First-principles data

surface-fluorinated α-Al<sub>2</sub>O<sub>3</sub>(0001), 15.3 F nm⁻², reaction AlI3* → Al vacancy + AlI3(g) at a top Al atom (originally bonded to 3 O and 3 F), in-plane supercell area: 1.37 nm2 / RPBE//r2SCAN+rVV10 (remark: not checked against measurements) / energy change on desorption of the etch product -0.45 eV
amorphous In-Zn oxide (In:Zn = 1:3), Zn atom (bonded to 4 O; 2.70 Å from the defect) at interstitial H (charge -1; as a hydroxyl; nearest metals In at 2.3 Å, Zn at 2.4 Å, Zn at 2.6 Å, In at 2.7 Å and Zn at 2.7 Å) / r2SCAN (remark: such values missed their lab check; a learned potential made the glass; it may ionize in a larger cell; metals trap two of the electrons, and in HSE06 such forms are almost never as stable as charge +1) / QCC C_Q for Zn-67 25.6 MHz / η (EFG) 0.36
clean Ru(0001), MoO2Cl2 adsorbed on a full inhibitor layer of ethanol (bound by EtOH → C2H5O* + ½ H2; 5.7 per nm²), less one molecule per cell,, 1.57 nm² periodic slab model / transition-state theory on optB88-vdW//r2SCAN+rVV10 (remark: not checked against measurements; it binds more strongly between the inhibitors; the adsorbed precursor is ionized, so this holds only at about one per cell; with estimated vibrations) / Arrhenius desorption activation energy of the intact molecule at 400 °C 0.61 eV / log10 k<sub>des</sub> (k<sub>des</sub> in s⁻¹) for desorption of the intact molecule at 250 °C 10.5 / log10 k<sub>des</sub> (k<sub>des</sub> in s⁻¹) for desorption of the intact molecule at 400 °C 11.8 / log10 k<sub>des</sub> (k<sub>des</sub> in s⁻¹) for desorption of the intact molecule at 550 °C 12.7
one Rh adatom at the triangular-microfaceted B step of the Cu(111) surface / transition-state theory on r2SCAN+rVV10 (remark: this method missed its lab check on barriers; the adatom is metastable, as it's lower once it enters or rearranges the surface; the prefactor is assumed, and may be tenfold off; only a scale, as the barrier is under 3 kT) / single-path rate of adatom descent at the step via atomic exchange at 25 °C 1.4e+12 s⁻¹ / single-path rate of adatom descent at the step via atomic exchange at 100 °C 1.5e+12 s⁻¹ / single-path rate of adatom descent at the step via atomic exchange at 250 °C 1.7e+12 s⁻¹ / single-path rate of adatom descent at the step via atomic exchange at 400 °C 1.8e+12 s⁻¹